Simulation summary

With LAK with a full core hole on r²SCAN geometries, we obtain for an O atom (of a hydroxyl; neighbours Zn at 2.06 Å (which has 4 O), Zn at 2.07 Å (4 O), Zn at 2.09 Å (4 O); H at 0.970 Å; 0.97 Å from the defect) at interstitial H (charge +1; as a hydroxyl; nearest metals Zn at 2.4 Å, Zn at 2.5 Å, Zn at 2.5 Å, Zn at 2.6 Å and Zn at 2.7 Å) in indium zinc oxide (amorphous, 1 In per 5 Zn) (broadening width 1 eV, energies corrected to reproduce the experimental peak in ZnO) (remark: not checked against measurements; a learned potential made the glass; includes a lasting rearrangement of the glass) a X-ray absorption cross-section σ at O K-edge peak 1 of 2 of 1.38 Mb and an O K-edge absorption cross section at the 2nd of 2 peaks of 0.52 Mb. Calculations on an O atom (neighbours Ga at 1.80 Å (which has 4 O), Ga at 1.82 Å (3 O); 2.64 Å from the defect) at an O vacancy (charge 0; the missing O was bonded to 1 In and 2 Ga; nearest metals Ga at 1.3 Å, Ga at 1.8 Å, In at 2.4 Å, Ga at 3.3 Å and Ga at 3.6 Å) in indium gallium oxide (amorphous, 1 In per 5 Ga) (broadening width 1 eV, energies corrected to reproduce the experimental peak in ZnO) with r²SCAN with half a core hole (remark: not checked against measurements; a learned potential made the glass) yield a X-ray absorption cross-section σ at O K-edge peak 1 of 5 of 0.77 Mb, an O K-edge absorption cross section at the 2nd of 5 peaks of 0.81 Mb, an O K-edge XAS peak height (absolute cross section, 3rd of 5 peaks) of 0.90 Mb, an O K-edge NEXAFS peak height (absolute cross section, 4th of 5 peaks) of 0.79 Mb and an O K-edge NEXAFS peak height (absolute cross section, 5th of 5 peaks) of 0.61 Mb. Calculations on an O atom (neighbours Ga at 1.90 Å (which has 4 O), Ga at 1.93 Å (4 O), Ga at 2.21 Å (5 O), In at 2.22 Å (6 O)) in a-InGaZnO (In:Ga:Zn = 3:2:1) (melt-quench model no. 4, without defects, 1 eV smearing, energy calibration from the experimental ZnO peak position) with r²SCAN with a full core hole (remark: not checked against measurements; a learned potential made the glass) yield a X-ray absorption cross-section σ at O K-edge peak 1 of 2 of 1.27 Mb and an O K-edge absorption cross section at the 2nd of 2 peaks of 0.65 Mb. Calculations on an O atom (neighbours Zn at 1.93 Å (which has 4 O), Zn at 1.97 Å (4 O), Zn at 1.99 Å (4 O), Zn at 2.02 Å (5 O)) in gallium zinc oxide (amorphous, 1 Ga per 5 Zn) (quenched structure 7 without defects, reorganized into a lower-energy form, spectrum broadened by 1 eV, energy scale aligned using the measured ZnO peak) with LAK with a full core hole on r²SCAN geometries (remark: not checked against measurements; a learned potential made the glass) yield a X-ray absorption cross-section σ at O K-edge peak 1 of 4 of 0.91 Mb, an O K-edge absorption cross section at the 2nd of 4 peaks of 0.95 Mb, an O K-edge XAS peak height (absolute cross section, 3rd of 4 peaks) of 0.43 Mb and an O K-edge NEXAFS peak height (absolute cross section, 4th of 4 peaks) of 0.40 Mb. With r²SCAN with a full core hole, we obtain for an O atom (of a hydroxyl; neighbours Ga at 1.89 Å (which has 4 O), In at 2.17 Å (5 O); H at 0.977 Å; 0.98 Å from the defect) at interstitial H (charge +1; as a hydroxyl; nearest metals Ga at 2.5 Å, Ga at 2.7 Å, In at 2.8 Å, Ga at 3.3 Å and Ga at 3.9 Å) in low-density amorphous structure of InGaZnO₄ at 4.75 grams per cubic centimetre (broadening width 1 eV, energies corrected to reproduce the experimental peak in ZnO) (remark: not checked against measurements; a learned potential made the glass; includes a lasting rearrangement of the glass) a X-ray absorption cross-section σ at O K-edge peak 1 of 3 of 1.22 Mb, an O K-edge absorption cross section at the 2nd of 3 peaks of 1.06 Mb and an O K-edge XAS peak height (absolute cross section, 3rd of 3 peaks) of 0.42 Mb. Calculations on an O atom (of a hydroxyl; neighbours In at 2.22 Å (which has 6 O), In at 2.26 Å (6 O), Zn at 2.29 Å (5 O); H at 0.973 Å; 0.97 Å from the defect) at interstitial H (charge +1; as a hydroxyl; nearest metals Zn at 2.3 Å, Zn at 2.5 Å, In at 2.7 Å, In at 2.7 Å and In at 2.7 Å) in indium zinc oxide (amorphous, 1 In per 2 Zn) (broadening width 1 eV, energies corrected to reproduce the experimental peak in ZnO) with r²SCAN with a full core hole (remark: not checked against measurements; a learned potential made the glass) yield a X-ray absorption cross-section σ at O K-edge peak 1 of 3 of 1.35 Mb, an O K-edge absorption cross section at the 2nd of 3 peaks of 0.84 Mb and an O K-edge XAS peak height (absolute cross section, 3rd of 3 peaks) of 0.43 Mb. With r²SCAN with half a core hole, we obtain for an O atom (neighbours In at 2.05 Å (which has 5 O), In at 2.08 Å (5 O), In at 2.12 Å (6 O)) in indium gallium oxide (amorphous, 3 In per 1 Ga) (melt-quench model no. 5, without defects, 1 eV smearing, energy calibration from the experimental ZnO peak position) (remark: not checked against measurements; a learned potential made the glass) a X-ray absorption cross-section σ at O K-edge peak 1 of 4 of 0.99 Mb, an O K-edge absorption cross section at the 2nd of 4 peaks of 1.19 Mb, an O K-edge XAS peak height (absolute cross section, 3rd of 4 peaks) of 0.84 Mb and an O K-edge NEXAFS peak height (absolute cross section, 4th of 4 peaks) of 0.40 Mb. With LAK with a full core hole on r²SCAN geometries, we obtain for an O atom (neighbours Ga at 1.81 Å (which has 4 O), Zn at 1.90 Å (4 O), Zn at 1.95 Å (5 O)) in gallium zinc oxide (amorphous, 1 Ga per 2 Zn) (melt-quench model no. 2, without defects, 1 eV smearing, energy calibration from the experimental ZnO peak position) (remark: not checked against measurements; a learned potential made the glass) an absorption cross-section at the only O K-edge peak of 1.09 Mb. Calculations on an O atom (neighbours Ga at 1.83 Å (which has 4 O), Ga at 2.04 Å (5 O), Ga at 2.06 Å (5 O), Ga at 2.10 Å (5 O)) in indium gallium oxide (amorphous, 1 In per 2 Ga) (melt-quench model no. 8, without defects, 1 eV smearing, energy calibration from the experimental ZnO peak position) with r²SCAN with half a core hole (remark: not checked against measurements; a learned potential made the glass) yield a X-ray absorption cross-section σ at O K-edge peak 1 of 2 of 1.03 Mb and an O K-edge absorption cross section at the 2nd of 2 peaks of 1.01 Mb. With r²SCAN with half a core hole, we obtain for an O atom (neighbours Ga at 1.83 Å (which has 4 O), Ga at 1.90 Å (4 O), In at 2.13 Å (6 O)) in indium gallium oxide (amorphous, 1 In per 1 Ga) (melt-quench model no. 6, without defects, 1 eV smearing, energy calibration from the experimental ZnO peak position) (remark: not checked against measurements; a learned potential made the glass) a X-ray absorption cross-section σ at O K-edge peak 1 of 2 of 1.30 Mb and an O K-edge absorption cross section at the 2nd of 2 peaks of 0.59 Mb. With r²SCAN with a full core hole, we obtain for an O atom (neighbours Zn at 2.00 Å (which has 4 O), Zn at 2.00 Å (4 O), Zn at 2.09 Å (4 O), In at 2.16 Å (5 O); 3.21 Å from the defect) at an O vacancy (charge 0; the missing O was bonded to 2 In and 2 Zn; nearest metals In at 1.5 Å, In at 2.0 Å, Zn at 2.5 Å, Zn at 2.9 Å and Zn at 3.0 Å) in indium zinc oxide (amorphous, 1 In per 3 Zn) (broadening width 1 eV, energies corrected to reproduce the experimental peak in ZnO) (remark: not checked against measurements; a learned potential made the glass; includes a lasting rearrangement of the glass) a X-ray absorption cross-section σ at O K-edge peak 1 of 2 of 1.14 Mb and an O K-edge absorption cross section at the 2nd of 2 peaks of 0.45 Mb. With LAK with a full core hole on r²SCAN geometries, we obtain for an O atom (neighbours In at 2.10 Å (which has 5 O), In at 2.16 Å (6 O), In at 2.19 Å (6 O)) in amorphous In2O3 (defect-free, quenched sample 2, rearranged to a lower form, 1 eV broadening, energy scale calibrated to ZnO's measured peak) (remark: not checked against measurements; a learned potential made the glass) a X-ray absorption cross-section σ at O K-edge peak 1 of 2 of 0.71 Mb and an O K-edge absorption cross section at the 2nd of 2 peaks of 0.88 Mb.